| Formula | Space group | System | observed | Method | Result |
|---|---|---|---|---|---|
| cubic trimanganese silicide (Mn<sub>3</sub>Si) | Fm-3m | +1% strain applied along the [111] axis | unstrained Mn3Si (DO3, Fm-3m): ordered moment 0.19 μB (for Mn, A,C site) | LDA | density of states within about 0.2 eV of the Fermi level 1.219 states/eV per atom; mean Fermi velocity 1.717 10⁵ m/s; spin polarisation near the Fermi level 46.35 %; largest spin moment on one atom 1.641 μB; energy relative to the unstrained cell 1.122 meV/atom; uniaxial stress, positive in tension 3.503 GPa |
| Sr2CdGeN | P21/m | -3% biaxial strain in the (001) plane, other dimensions held | - | PBEsol | density of states within about 0.2 eV of the Fermi level 0.411 states/eV per atom; mean in-plane stress, positive in tension -4.186 GPa |
| trigonal Mn<sub>6</sub>C | P-31m | - | - | LDA | density of states within about 0.2 eV of the Fermi level 0.971 states/eV per atom |
| orthorhombic Ni<sub>2</sub>In<sub>3</sub>Bi | Fmm2 | - | - | r²SCAN | density of states within about 0.2 eV of the Fermi level 0.482 states/eV per atom |
| fcc gold | - | - | shear modulus 27 GPa (polycrystal, pure, annealed), Young's modulus 80 GPa (fcc, 298 K), C11 194 GPa (single crystal), C12 163.8 GPa (fcc, single crystal, 298 K, adiabatic) | r²SCAN | density of states within about 0.2 eV of the Fermi level 0.271 states/eV per atom; mean Fermi velocity 14.25 10⁵ m/s; shear modulus (Hill average) 18.47 GPa; Young's modulus (Hill average) 53.30 GPa; elastic constant C11 169.7 GPa; elastic constant C12 147.8 GPa |
| CsCl-type indium monoselenide | - | - | - | HSE12s | density of states within about 0.2 eV of the Fermi level 0.241 states/eV per atom; mean Fermi velocity 11.36 10⁵ m/s |
| Ti8Pt | I4/mmm | - | - | PBEsol | density of states within about 0.2 eV of the Fermi level 1.761 states/eV per atom |
| Fe3Al3Si | R-3m | - | - | r²SCAN | density of states within about 0.2 eV of the Fermi level 0.624 states/eV per atom; shear modulus (Hill average) 120.3 GPa; Young's modulus (Hill average) 295.5 GPa; elastic constant C11 354.2 GPa; elastic constant C12 107.3 GPa; elastic constant C13 93.03 GPa |
| cubic ZrCo<sub>4</sub>Cu | F-43m | noncollinear tetrahedral spin configuration | - | LDA | density of states within about 0.2 eV of the Fermi level 1.863 states/eV per atom; largest spin moment on one atom 0.023 μB; energy relative to the parallel start 19.61 meV per Co atom |
| tetragonal PtCo<sub>3</sub>Al<sub>4</sub> | P4/mmm | +1.5% strain applied along the [110] axis | - | LDA | density of states within about 0.2 eV of the Fermi level 0.369 states/eV per atom; energy relative to the unstrained cell 2.482 meV/atom; uniaxial stress, positive in tension 3.820 GPa |
| rhombohedral PdAu<sub>2</sub>In<sub>4</sub> | R-3m | - | - | SCAN | density of states within about 0.2 eV of the Fermi level 0.364 states/eV per atom |
| tetragonal ditungsten boride (W<sub>2</sub>B) | I4/mcm | +1.8% shear deformation between [001] and [100] | - | HSE06 | density of states within about 0.2 eV of the Fermi level 0.419 states/eV per atom; energy relative to the unstrained cell 1.760 meV/atom; shear stress 2.823 GPa |